| compound | symmetry | case | theory | result | measured |
|---|---|---|---|---|---|
| LuNaSSe (1 1 0) | No. 109 | 11.9 Å slab | vdW-DF-cx | ionization potential (IP) 4.79 eV | - |
| LiNbO3-type lithium metatantalate (11-20) | - | 7.7 Å slab | HSE06@PBE | calculated band-gap energy 4.94 eV | bulk LiTaO3 (R3c): band gap = 4.8 eV |